Computed values

Compound & Space group & System & Theory & Remark & Formation enthalpy [eV] \\
\hline
Sc2RhIn8 & P4/mmm & neutral In vacancy (site 2 of 3), 33-atom cell, from the pure elements & PET-MAD-S 1.6 (machine-learned potential) & - & 0.85 \\
W3VN4 & #25 & neutral C at an interstitial site, relative to the pure elements, supercell of 32 atoms & AM05 & doubtful: it includes the strain energy of another functional's geometry & 3.64 \\
La2CaTe3 & #164 & neutral La antisite on the Ca site, relative to the pure elements, supercell of 24 atoms & r²SCAN & - & 0.20 \\
CoAl3 & P-3m1 & neutral Al vacancy (3-fold site), 36-atom cell, Al-rich & r²SCAN & - & 1.44 \\
Ga4NiRh3Ca2 & #115 & neutral Ga monovacancy (site 2 of 3), relative to the pure elements, supercell of 30 atoms & PBEsol & - & 2.06 \\
AlBa3N3 & #176 & neutral Al self-interstitial, relative to the pure elements, supercell of 42 atoms & r²SCAN & - & -0.18 \\
Al5Ni2Co5 & #5 & neutral Co antisite on the Ni site, relative to the pure elements, supercell of 36 atoms & HSE06 & doubtful: it includes the strain energy of another functional's geometry & -0.11 \\
dizirconium carbide & #164 & neutral Zr monovacancy, C-rich case, periodic cell with 27 atoms & r2SCAN+SOC & - & 3.57 \\